DFT results

Task: estimate the LAK on r²SCAN geometries result for GaP (F-43m) with Si on 6.25% of the Ga sites (1.5×10²¹ cm⁻³) (periodic array of neutral dopants, at the undoped r2SCAN lattice, no spin-orbit coupling) (remark: the same calculation in HSE06 missed its lab check).
Answer: calculated doping-induced band gap change between the host-like band edges -0.047 eV

Task: estimate the r²SCAN+rVV10 result for the reaction (O)2Sn(NMe2)2* + H2O → (O)2Sn(NMe2)(OH)* + HNMe2 (co-reactant's ligand exchange; following O-H* + Sn(NMe2)4 → O-Sn(NMe2)3* + HNMe2 and then O-H* + O-Sn(NMe2)3* → (O)2Sn(NMe2)2* + HNMe2; the grafted Sn is bonded to two O of the surface) on a-SiO₂ (4.1 OH/nm²) (1.45 nm² cell) (remark: one patch of a glass that a learned potential made).
Answer: length of the newly formed Sn–O bond in the product 1.97 Å and length of the newly formed H–O bond in the product 0.98 Å

Task: estimate the PBE0-D3(BJ)//ωB97X-D3(BJ) result for gaseous TiF4(CO) (name: carbonyltetrafluorotitanium) (remark: not checked against measurements).
Answer: adiabatic EA (anion relaxes to weakly associated fragments) 1.56 eV and vertical electron detachment energy of the weakly bound anionic fragment complex 2.70 eV

Task: estimate the PBEsol ΔSCF on r²SCAN+rVV10 geometries result for an N atom (bonded to 2 C and Si) of intact adsorbed SiH3(NEt2) on ruthenium (0001) bearing a complete H adlayer in the fcc positions (coverage 0.99 per nm²) (remark: its lab check passed, but had no case like this).
Answer: EB(N 1s) (EF = 0, calibrated to one experimental line) 398.35 eV

Task: estimate the r2SCAN meta-GGA result for the In vacancy at the In core of the perfect 60° dislocation in InP in F-43m (Burgers vector 1/2⟨110⟩, line along ⟨110⟩, glide plane (111), core structure: glide set, with a 5/7 ring and a single period, one defect per 16.7 Å of line) (remark: this method missed its lab check in Si; includes the potential of a charged line, which depends on the cell; a neighbour fills the vacancy at the core or in the bulk).
Answer: binding energy to the dislocation (positive = attractive) at a Fermi level 0.22 eV above the VBM 1.77 eV and binding energy to the dislocation (positive = attractive) at a Fermi level 0.89 eV above the VBM 2.50 eV

Q: What does LAK with a full core hole on r²SCAN geometries give for an O atom (neighbours Zn at 1.84 Å (which has 4 O), Zn at 1.98 Å (4 O), Zn at 1.99 Å (4 O), Zn at 2.09 Å (4 O)) in amorphous GaZnO_x (Ga/Zn = 1/5) (defect-free, quenched sample 5, 1 eV broadening, energy scale calibrated to ZnO's measured peak) (remark: such values missed their lab check; a learned potential made the glass)?
A: The onset energy of the oxygen K-edge NEXAFS spectrum at the 0.25 Mb level is 531.91 eV, the absorption-weighted mean photon energy ⟨E⟩ at the O K edge from 528 to 548 eV is 538.57 eV, the O K-edge NEXAFS peak position (1st of 3) is 535.5 eV, the energy of the 2nd of 3 peaks in the O K-edge XANES is 539.2 eV and the O K-edge XANES peak position (peak 3 of 3) is 545.3 eV.

Task: estimate the r²SCAN+rVV10 result for the reaction Si-O + H2S → Si-SH + H-O of one molecule with one Si-O bond in amorphous organosilicate dielectric (SiCOH) containing one -CH3 group per silicon atom (simulated as Si₂₂C₂₂O₃₃H₆₆) (at one 1.61 Å bond picked as typical, with the attacked Si bonded to 3 O and 1 C, and the leaving O to 2 Si at an angle of 149° to the bond) (remark: the glass is a bond-switching model; a higher saddle may lie on the way).
Answer: calculated transition-state band gap at Γ 4.92 eV

Task: estimate the HSE06 hybrid DFT result for the Ta_Ga defect in zinc blende GaAs in #216 (net spin 0 μB at charge +2 and 1 μB at charge +1) (remark: such values missed their lab check).
Answer: PL FWHM (0 K, electron capture, initial charge +2) 0.12 eV

Task: estimate the PBEsol ΔSCF on HSE06 geometries result for a Si atom (bonded to 1 H at 1.74 Å and 4 C at 1.89 to 1.97 Å; bonded to the added H; 3.7 Å into the 4H-SiC from the interface) at interstitial H (charge -1; 3.7 Å into the 4H-SiC from the interface) in a stack of nitrided SiO2 on 4H-SiC(11-20) (remark: atoms' shifts narrowly missed their lab check; one small model of the interface; the frozen core made Si's shifts 12% too large in test molecules).
Answer: Si 2p binding energy minus its average over interior sites of the 4H-SiC without the defect -0.46 eV, Si 2p ΔBE (initial-state part, ref. mean BE inside 4H-SiC without the defect) -0.40 eV and final-state shift ΔE_final(Si 2p) vs. the mean line inside defect-free 4H-SiC -0.06 eV

Task: estimate the DD-PBE0 on r²SCAN geometries result for an Ag atom dissolved interstitially in amorphous HfO₂ (mean over cells' lowest sites) (remark: not checked against measurements; a learned potential made the glass; charge or spin leaves the guest in some cells).
Answer: double donor level (2+/1+) above Ev 1.07 eV

Q: What does r2SCAN meta-GGA give for an In atom (bonded to 6 O; to 5 O without the defect; 2.82 Å from the defect) at interstitial H (charge +1; as a hydroxyl; nearest metals In at 2.7 Å, Zn at 2.7 Å, In at 2.8 Å, In at 2.9 Å and In at 3.2 Å) in amorphous InZnO_x (In/Zn = 5/1) (remark: not checked against measurements; a learned potential made the glass; includes a lasting rearrangement of the glass; without the cell's charged background, about 0.2 eV higher per unit of positive charge; with the core hole its sign may differ)?
A: The In 1s binding energy shift in the initial-state approximation, relative to the In mean in the pristine film is 0.00 eV and the defect-induced initial-state shift in the In 1s binding energy of the same atom is 0.00 eV.

Task: estimate the r2SCAN meta-GGA result for La diffusion along the Σ11 (113)[11̄0] symmetric tilt grain boundary in fcc Rh (remark: this method missed its lab check).
Answer: E_seg relative to the most stable bulk Rh site (negative = bound) -1.76 eV

Task: estimate the rev-vdW-DF2 result for a 6-layer stack of WS₂ in AbA BcB AbA BcB CaC AbA stacking (sites lettered from the bottom, anions in capitals) (remark: not checked against measurements).
Answer: VBM relative to the vacuum level above -5.450 eV and conduction band minimum relative to the top vacuum level -4.420 eV

Task: estimate the transition-state theory on ωB97M-V//r²SCAN+rVV10 result for the ligand transfer F* + SiHCl(CH3)2 → Cl* + SiHF(CH3)2, which hands Cl to a top Cd atom (originally bonded to 7 F) on CdF₂(111) (1.50 nm² cell) (remark: r2SCAN+rVV10 missed its lab check on barriers).
Answer: log10 of the pseudo-first-order rate constant in s⁻¹ per free site, from the gas at 1 Torr and 150 °C 2.9, log10 of the pseudo-first-order rate constant in s⁻¹ per free site, from the gas at 1 Torr and 250 °C 2.5, log10 of the pseudo-first-order rate constant in s⁻¹ per free site, from the gas at 1 Torr and 350 °C 2.3, lg(k/s⁻¹) at 150 °C, reactant already adsorbed 8.8, lg(k/s⁻¹) at 250 °C, reactant already adsorbed 9.4 and lg(k/s⁻¹) at 350 °C, reactant already adsorbed 9.8

Q: What does r²SCAN+rVV10 give for one H2 molecule in Ta₃N₅ with an amorphous structure (remark: not checked against measurements; a learned potential made the glass; for the intact gas, which may also react with the glass; may be too low, as a cell with no path isn't counted)?
A: The median permeation activation energy EP (2 cells, maximum along the most favorable pathway through the glass, measured from the free gas) is 1.76 eV, the permeation activation energy EP including zero-point energy (highest point of the easiest path across the glass, gas-phase reference, 2-cell median) is 1.94 eV, the median diffusion activation energy ED (2 cells, maximum along the most favourable pathway through the glass, measured from the most stable site) is 1.76 eV and the migration energy Em including zero-point energy (highest point of the easiest path across the glass, relative to the most stable site, 2-cell median) is 1.83 eV.

Q: What does r²SCAN+rVV10 give for the reaction La-O + HBr → La-Br + H-O of one molecule with one La-O bond in La₂Si₂O₇ with an amorphous structure (at one 2.64 Å bond picked as typical, with the attacked La bonded to 8 O, and the leaving O to 1 Si and 3 La at angles of 94°, 98° and 113° to the bond) (remark: a learned potential made the glass; other bonds change too; the molecule falls apart with no barrier; the attacked bond doesn't fully break)?
A: The zero-point energy correction to the reaction energy (relative to the free gas and the empty glass) is 0.14 eV.

Task: estimate the transition-state theory on r²SCAN+rVV10 with PBEsol's prefactor result for a single Ti atom adsorbed at an A-type, square-microfaceted step of Pd(111) (remark: this method missed its lab check on barriers; the adatom is metastable, as it's lower once it enters or rearranges the surface; the slab's magnetism may be an artefact; the prefactor is assumed, and may be tenfold off).
Answer: Γex per path for step descent at 25 °C 1.2e+08 s⁻¹, Γex per path for step descent at 100 °C 9.6e+08 s⁻¹, Γex per path for step descent at 250 °C 1.1e+10 s⁻¹ and Γex per path for step descent at 400 °C 4e+10 s⁻¹

Q: What does harmonic transition-state theory on RPBE//rev-vdW-DF2 give for SiH₄* → SiH₃* + H* on Ir(211) already carrying 14.6 × 10¹⁴ F adatoms/cm² (1.09 nm² cell) (remark: the layer rearranges into a lower form than its reference; it may split as it lands; the layer has a lower arrangement that the search missed; counts from the reactant's rearranged layer; the top may be too high, as its layer is in a higher form than the reactant's; the barrier may be too low, as DFT didn't follow the whole path; the reactant is unbound in this method, so this means little)?
A: The log₁₀ of the forward rate constant kf (s⁻¹) at 200 °C is -3.8, the log₁₀ of the forward rate constant kf (s⁻¹) at 300 °C is -0.9 and the log₁₀ of the forward rate constant kf (s⁻¹) at 400 °C is 1.1.

Task: estimate the transition-state theory on r²SCAN+rVV10 result for Hf adatom at a close-packed Cu(100) step (remark: this method missed its lab check on barriers; the adatom is metastable, as it's lower once it enters or rearranges the surface).
Answer: k_hop,down per path (T = 25 °C) 2.1e-11 s⁻¹, k_hop,down per path (T = 100 °C) 9e-07 s⁻¹, k_hop,down per path (T = 250 °C) 0.18 s⁻¹ and k_hop,down per path (T = 400 °C) 150 s⁻¹

Q: What does rev-vdW-DF2//r²SCAN+rVV10 give for the reaction SiH2Cl* → SiHCl* + H* (decomposition of an adsorbed fragment; the group's H moves to a surface Ge atom that is two bonds from its site, and its Si atom bonds to a surface Ge atom that is two bonds from its site) at the two atoms of one dimer (Ge-SiH2Cl and Sn-Cl) on clean Ge(001)-(2×1) apart from the reaction site (2.56 nm² cell) (remark: not checked against measurements; a state with two lone dangling bonds may have a lower, spin-polarized form; the reference surface relaxed to a lower form)?
A: The energy change of the reaction is 0.58 eV.

Q: What does r2SCAN meta-GGA give for a nearest-neighbor Ta_Hf–Hᵢ pair in ordered Hf₀.₅Zr₀.₅O₂ in #7 (net spin 0 μB at charge 0 and 1 μB at charge -1, in a metastable form at charge -1) (remark: from an extrapolated curve; such values missed their lab check)?
A: The energy released on relaxing charge state -1 from the equilibrium geometry of charge state 0 to its own is 0.68 eV and the Huang–Rhys factor S for relaxation in charge state -1 from the geometry of charge state 0 is 13.

Task: estimate the r²SCAN+rVV10 result for the etch step (*C)2(*CH)CH + H(g) → (*C)2CH2 + *CH• (H• breaking the C-C dimer bond) on 2×1 dimer-reconstructed diamond(100) surface, one H per dimer atom (1.01 nm² cell).
Answer: QTAIM charge of the reacting H atom in the transition state -0.08 e

Q: What does transition-state theory on PBEsol with r²SCAN+rVV10's prefactor give for a single Rh adatom at an A step (with a square microfacet) of Au(111) (remark: the same calculation in r2SCAN+rVV10 missed its lab check on barriers; the adatom is metastable, as it's lower once it enters or rearranges the surface; the prefactor is assumed, and may be tenfold off; only a scale, as the barrier is under 3 kT)?
A: The Γex per path for step descent at 25 °C is 4.7e+11 s⁻¹, the Γex per path for step descent at 100 °C is 6.2e+11 s⁻¹, the Γex per path for step descent at 250 °C is 8.5e+11 s⁻¹ and the Γex per path for step descent at 400 °C is 1e+12 s⁻¹.

Task: estimate the PBEsol on HSE06 geometries result for Ga on Mg's site next to interstitial H in MgO in Fm-3m (charge -1, spin 1/2, about C3v symmetry, nucleus: Mg with 1 H at 1.84 Å and 6 O at 2.11 to 2.25 Å, 2.88 Å from the atom with the most spin, mean of 3 alike) (remark: this charge is never the stable one).
Answer: ²⁵Mg quadrupolar coupling constant CQ -3.11 MHz and spin density integrated over the atom's Voronoi cell 0.004 electrons